Simulation summary

Calculations on Ca2MgRuO6 in P21/c (at 600 K) with r2SCAN meta-GGA yield a phononic part of the thermal conductivity for heat flow along the crystallographic a axis of 2.7 W/(m K), a b-axis lattice thermal conductivity of 2.6 W/(m K) and a phonon thermal conductivity parallel to c of 3.1 W/(m K).

Calculations on CuBS2 in I-42d, tetragonal with r2SCAN meta-GGA (remark: signs depend on the cell's orientation) yield an electronic contribution to the Pockels coefficient r41 of -0.49 pm/V and an electronic contribution to the Pockels coefficient r63 of -0.48 pm/V.

Calculations on W2Ca2SrBa3O12 in P1, triclinic with r2SCAN meta-GGA yield a highest polar LO phonon frequency of 827 1/cm.

Calculations on holes in TmCuGe in P63/mmc with HSE06 hybrid DFT yield a Seebeck coefficient at 900 K and a carrier concentration of 1e+18 cm⁻³ of -28 μV/K, a Seebeck coefficient at 900 K and a carrier concentration of 1e+19 cm⁻³ of -28 μV/K, a Seebeck coefficient at 900 K and a carrier concentration of 1e+20 cm⁻³ of -27 μV/K and a Seebeck coefficient at 900 K and a carrier concentration of 1e+21 cm⁻³ of -16 μV/K.

With r2SCAN meta-GGA, we obtain for Ru12Sc2P7 in P-6, hexagonal an a-axis resistivity at 300 K of 230 uOhm cm and a resistivity parallel to c at 300 K of 47 uOhm cm.

With r2SCAN meta-GGA, we obtain for NbTaLi2O6 in R3, rhombohedral a lithium phonon band centre of 334 1/cm, a tantalum phonon band centre of 174 1/cm, a niobium phonon band centre of 253 1/cm and an oxygen phonon band centre of 441 1/cm.

Calculations on MnCoMg6O8 in P4/mmm, tetragonal with r2SCAN+U (remark: without LO-TO splitting) yield a maximum zone-center phonon frequency (no LO-TO splitting) of 615 1/cm.

Calculations on Cu3Er2CsSe5 in Cmcm, orthorhombic with r2SCAN meta-GGA (remark: has imaginary modes) yield a most negative phonon frequency of -44 1/cm, a highest lattice vibrational frequency of 235 1/cm and a frequency of the uppermost LO branch as q → 0 of 235 1/cm.

Calculations on GaAl7O12 in R-3 with r2SCAN meta-GGA yield a thermal expansion contribution to the band gap temperature coefficient at 300 K of -0.24 meV/K, a lattice expansion contribution to the zero-point renormalization of the band gap of -123 meV and a thermal expansion contribution to the band gap renormalization at 300 K (including zero-point expansion) of -155 meV.

With r2SCAN+U and HSE06, we obtain for BaFe2F8 in C2 (remark: signs depend on the cell's orientation) a piezoelectric stress constant (e34) of -0.28 C m⁻² and a piezoelectric stress constant (e36) of -0.05 C m⁻².

With r2SCAN meta-GGA, we obtain for chalcopyrite ZnSiAs2 a maximum longitudinal piezoelectric coefficient e33* of 0.11 C m⁻², a maximum longitudinal piezoelectric strain coefficient of 0.9 pC/N, a maximum shear piezoelectric coefficient d of 2.6 pC/N, an absolute hydrostatic piezoelectric constant dh of 0.0 pC/N, a maximum longitudinal piezoelectric voltage coefficient of 7.6 mV m/N and a maximum k_t² of 0.1 %.

With r2SCAN+rVV10, we obtain for Ga2Te3 in Cc, monoclinic a highest lattice vibrational frequency of 243 1/cm, a frequency of the uppermost LO branch as q → 0 of 242 1/cm, a first moment of the normalized phonon density of states of 127 1/cm, a Debye temperature from the mean phonon frequency of 243 K, a largest gap in the phonon spectrum of 34 1/cm and an E_ZPE of 23.5 meV atom⁻¹. When Ga2Te3 (zinc-blende, F-43m) is measured, the Debye temperature is 245 K (polycrystal, from elastic constants, sound velocities).

Calculations on hole transport in cubic BiNa3 with r2SCAN with spin–orbit coupling (remark: The undoped crystal's own electrons and holes change the coefficient by 10 μV/K or more up to 10¹⁹ per cm³ at 300 K, up to 10²⁰ at 600 K and up to 10²⁰ at 900 K, and the second set's often at heavier doping and lower temperature too. Those values, of which some even have their sign reversed, hang on the gap, and on giving electrons and holes the same relaxation time. r2SCAN can close a real gap. HSE06 gives these bands no gap) yield a highest power factor normalised by the relaxation time at 300 K of 7.1 ×10¹⁰ W/(m K² s), a highest power factor normalised by the relaxation time at 600 K of 26 ×10¹⁰ W/(m K² s) and a highest power factor normalised by the relaxation time at 900 K of 45 ×10¹⁰ W/(m K² s).

With HSE06 with spin–orbit coupling, we obtain for hole transport in AlGaCu2S4 in I-42m, tetragonal a highest power factor normalised by the relaxation time at 300 K of 9.8 ×10¹⁰ W/(m K² s), a highest power factor normalised by the relaxation time at 600 K of 36 ×10¹⁰ W/(m K² s) and a highest power factor normalised by the relaxation time at 900 K of 64 ×10¹⁰ W/(m K² s).

With r2SCAN meta-GGA, we obtain for epsilon-Cu3Sb in Pmmn, orthorhombic a root-mean-square displacement of Cu along one axis at 298 K of 0.124 Å and a root-mean-square displacement of Sb along one axis at 298 K of 0.095 Å.

With r2SCAN meta-GGA, we obtain for BaLa2Ti3O10 in Cmcm an ε∞ of 4.98, an ionic contribution to the dielectric constant of 71.5, a RI of 2.23, a refractive index anisotropy (Δn) of 0.108, a reflectance in the transparent region below the gap of 0.145 and an αe of 29.0 Å³ per formula unit.

With r2SCAN and r2SCAN+rVV10, we obtain for Sr6Se5 in C2/m, monoclinic a highest polar LO phonon frequency of 188 1/cm.

Calculations on Pd2As in Cmc21, orthorhombic with r2SCAN with spin–orbit coupling (remark: The undoped crystal's own electrons and holes change the coefficient by 10 μV/K or more up to 10²¹ per cm³ at 300 K, up to 10²¹ at 600 K and up to 10²¹ at 900 K, and the second set's often at heavier doping and lower temperature too. Those values, of which some even have their sign reversed, hang on the overlap, and on giving electrons and holes the same relaxation time. r2SCAN can close a real gap. HSE06 gives these bands no gap) yield an intrinsic conductivity per unit relaxation time (σ/τ) at T = 300 K of 160 ×10¹⁸ per Ω m s, an intrinsic conductivity per unit relaxation time (σ/τ) at T = 600 K of 170 ×10¹⁸ per Ω m s and an intrinsic conductivity per unit relaxation time (σ/τ) at T = 900 K of 170 ×10¹⁸ per Ω m s.

With r2SCAN with spin–orbit coupling, we obtain for electrons in Ca2Pd3Ge in R-3m (remark: The undoped crystal's own electrons and holes change the coefficient by 10 μV/K or more up to 10²¹ per cm³ at 300 K, up to 10²¹ at 600 K and up to 10²¹ at 900 K, and the second set's often at heavier doping and lower temperature too. Those values hang on the overlap, and on giving electrons and holes the same relaxation time) a Seebeck coefficient at 300 K and a carrier concentration of 1e+18 cm⁻³ of -8 μV/K, a Seebeck coefficient at 300 K and a carrier concentration of 1e+19 cm⁻³ of -8 μV/K, a Seebeck coefficient at 300 K and a carrier concentration of 1e+20 cm⁻³ of -8 μV/K and a Seebeck coefficient at 300 K and a carrier concentration of 1e+21 cm⁻³ of -8 μV/K.

Calculations on CdPdPr in P-62m, hexagonal with r2SCAN meta-GGA yield a Fermi velocity vF (rms) of 0.39 ×10⁶ m/s, a ħω_ln of 9.6 meV, an α²F(ω)/ω-weighted RMS phonon energy of 11 meV, an EPC constant λ × second moment of the phonon energy ⟨ω²⟩ of 60 meV², a phonon energy at 50% of the integrated e-ph coupling strength λ of 10 meV and a phonon cutoff energy of 20 meV.

Calculations on TiCrZnS4 in Imma, orthorhombic with r2SCAN+U and HSE06 yield a highest polar LO phonon frequency of 409 1/cm.

Calculations on Ru3YB2 in P6/mmm, hexagonal with r2SCAN meta-GGA yield an a-axis resistivity at 300 K of 50 uOhm cm and a resistivity parallel to c at 300 K of 24 uOhm cm.

With r2SCAN+rVV10, we obtain for MgBa2P2 in Ibam, orthorhombic (temperature: 600 K) a 3rd-order/2nd-order force ratio in percent for thermal displacements with classical statistics of 26, a percentage contribution of four-phonon processes to the scattering of heat-carrying phonons of 14 and a 100 × κC/(κP + κC) of 17.

With r2SCAN and PBEsol+U, we obtain for filled skutterudite Fe4UP12 a position of the strongest infrared absorption band of 397 1/cm, an infrared intensity IIR of the strongest IR-active phonon of 9352 km/mol, an IR intensity summed over all modes of 16843 km/mol and a highest polar LO phonon frequency of 454 1/cm.